bare TiO2 anatase (101), reaction H2O → OH* + H* (dissociative adsorption), simulation cell of area 1.16 nm²
functional: rev-vdW-DF2//r²SCAN+rVV10
remark: not checked against measurements
adsorption energy E_ads of the reactant (negative = exothermic): -0.92 eV
relative energy of the product (non-interacting reactants taken as zero): -0.52 eV
reaction energy referenced to the separated reactants, for the most favourable site found: -0.55 eV

surface reaction Si2H6(ads) → 2 SiH3(ads) on Mo(110) with (CH3)3CN preadsorbed at a coverage of 1.7 nm⁻², A = 1.75 nm²
functional: harmonic transition-state theory on r²SCAN+rVV10//rev-vdW-DF2
remark: the same calculation in rev-vdW-DF2 missed its lab check on clean surfaces' barriers; the path may rise further; only an estimate, as no saddle converged; further bonds break past the saddle
log10 of the reactive sticking probability at 300 °C, assuming no blocking by the layer: -5.2

decomposition step of surface-bound cyclic CCH(O)CH2CH2CCHCH2CH2 to cyclic CCH(O)CH2CH2CCHCHCH2 plus adsorbed H on Rh(100)
functional: RPBE//rev-vdW-DF2
remark: the path may rise further; only an estimate, as no saddle converged
energy barrier for the surface reaction from the adsorbed initial state: 0.30 eV

Si, pair made of a platinum substitutional and an indium substitutional, lowest-energy configuration for each charge state
functional: HSE06
CTL (+1/0) referenced to the valence band edge, cell volume changed hydrostatically by -1.5%: 0.420 eV
CTL (+1/0) referenced to the valence band edge, cell volume changed hydrostatically by +1.5%: 0.421 eV
ε(+1/0) − E_VBM at -2% (001) biaxial strain, lowest-energy orientation: 0.240 eV
ε(+1/0) − E_VBM at +2% (001) biaxial strain, lowest-energy orientation: 0.183 eV
(+1/0) charge transition level above the VBM at -1% strain under uniaxial stress along [110], most favorable defect orientation: 0.318 eV
(+1/0) charge transition level above the VBM at +1% strain under uniaxial stress along [110], most favorable defect orientation: 0.318 eV

In-substituted 4H-SiC (P63mc, dopant concentration 3.8×10²⁰ cm⁻³, 0.781% of C positions), ordered neutral h-site dopants, 4 Si neighbors, undoped-host lattice (r2SCAN), site sym. 3m, w/o SOC
functional: LAK on r²SCAN geometries
remark: not checked against measurements; another form is close in energy, and other methods may prefer it
computed mean energy of the second-lowest minority-spin in-gap impurity band relative to the VBM: 1.79 eV
computed bottom of the second-lowest minority-spin impurity band in the gap above the valence band edge: 1.60 eV
computed upper edge of the second-lowest minority-spin in-gap impurity band relative to the VBM: 2.00 eV
filling of the second-lowest minority-spin dopant-induced band in the gap: 50 %
In site projection of the second-lowest impurity band in the minority-spin gap: 32 %
neighbor-atom character around In of the second-lowest in-gap impurity band in the minority-spin channel: 27 %

hexagonal NbSi2 [P6_222], gallium diffusion by exchange with a vacancy, Si-site substitutional–vacancy pair, vacancy also on the Si site
functional: RPBE on r²SCAN geometries
remark: not checked against measurements; activation energies built on it missed their lab check
activation energy for migration within the (001) plane: 0.74 eV
Em (3D), upper bound: 0.81 eV
E_saddle,max (solute hops) − E_min (solute–vacancy pair): 0.58 eV

first-order saddle point on the gas-phase ligand-exchange pathway from TaH3I2 + SiH4 to TaH4I + SiH3I, singlet PES
functional: ωB97X-D3(BJ)
r(Ta–I) for the bond being broken: 2.80 Å
Mayer bond order of the scissile tantalum–iodine bond: 0.63
r(Si–H) for the bond being broken: 1.63 Å
Mayer bond order of the scissile silicon–hydrogen bond: 0.51
Ta-H distance (forming bond): 1.87 Å
Mayer's bond order for the nascent tantalum-hydrogen bond: 0.40

Ru atom inserted into amorphous As2Se3, ground-state site in each structural model, averaged over models
functional: PBEsol on r²SCAN geometries
remark: not checked against measurements; a learned potential made the glass; charge or spin leaves the guest in some cells; the guest binds to a flaw of the glass in some cells; this method may prefer other sites
(+2/0) level relative to the valence band maximum: 0.26 eV

monoclinic ZrO2 [P21/c], La on Zr's site next to Ti on Zr's site, charge -2, spin 1/2, about C1 symmetry, nucleus: O with 2 Zr at 2.03 to 2.06 Å and 1 Ti at 2.10 Å, 2.1 Å from the atom with the most spin
functional: HSE06
isotropic ¹⁷O hyperfine constant A_iso: 2.31 MHz
uniaxial hyperfine constant b of the oxygen-17 nucleus (A∥ = a + 2b): -1.57 MHz
eQV_zz/h at the ¹⁷O nucleus: -0.51 MHz
η: 0.54
Voronoi spin population of the atom: 0.011 electrons
p-orbital spin population in the atom's PAW sphere: -0.001 electrons

bare AlN (10-10) substrate, surface Al atom (bonded to 4 N; 0.1 Å above the adsorbate-free surface's top heavy atom) beside reacted F2 (split into 2 × F (on Al)), at a coverage of 1.08/nm²
functional: r²SCAN+rVV10
remark: other products may be lower
distance from Al to its nearest bonded N neighbour: 1.76 Å
longest Al–N bond length: 1.95 Å

Zn2SnO4 [P4122], interstitial Pd, with the pure elements as reservoirs
functional: rev-vdW-DF2 with HSE06 band edges
remark: a lower state may be missing; not checked against measurements
energy of defect formation with the Fermi level at the gap centre: 3.06 eV
energetically most favorable charge state, Fermi level halfway between VBM and CBM: 2 e

amorphous SiO2 with 4.1 OH per nm², band of the Si-O stretch of OH bonded to Si (mixed with the motion of the slab's own bonds; 4 modes per cell) at the reacting site before the step O-H* + SiMe3(NC4H8) → O-SiMe2(NC4H8)* + CH4, 1.5 nm² cell
functional: r²SCAN+rVV10
remark: one small patch, and a learned potential made the glass
average length of the stretching bonds: 1.618 Å
Cartesian IFC between the bonded atoms in the bond direction: 28.2 eV/Å²
contrib. of named motion to band: 79 %

trigonal Ta2N [P-31m], S trapped at a vacancy of Ta, S at Ta vacancy, 5 Ta and 1 N neighbours, host N displaced off lattice sites, vacancy formation included, S2 gas and elemental Ta references
functional: PBEsol on rescaled r²SCAN geometries
remark: not checked against measurements
solution energy E_sol excluding zero-point energy: 1.58 eV
solution energy including r2SCAN zero-point energy: 1.62 eV

Al3Hf [I4/mmm], free-standing 0.63 nm diameter [001] nanowire, D022 structure, 16 atoms per repeat, as Al12Hf4
functional: PBEsol on rescaled r²SCAN geometries
remark: this method missed its lab check on elements' work functions; partly reconstructed from the ideal cut
workfunction ϕ: 4.10 eV

ZrSi2 [Cmcm], Ru on Zr's site
functional: RPBE on r²SCAN geometries
remark: not checked against measurements
defect formation energy of dissolved Ru, chemical potentials fixed by bulk Ru and bulk Zr: 2.45 eV

the reaction SiH3SiH* → SiH3* + SiH* on Si/Ti-terminated Ti5Si3(0001)
functional: harmonic transition-state theory on r²SCAN+rVV10//rev-vdW-DF2
remark: the same calculation in rev-vdW-DF2 missed its lab check on barriers; run without spin, with rev-vdW-DF2's change with spin added; the program warned about an electronic state; an earlier saddle may be higher
log10(k1/s⁻¹), forward step, T = 200 °C: 8.9
log10(k1/s⁻¹), forward step, T = 300 °C: 9.5
log10(k1/s⁻¹), forward step, T = 400 °C: 9.9
common logarithm of the rate constant of the back reaction in s⁻¹ per site, at 300 °C and unit coverages: -0.3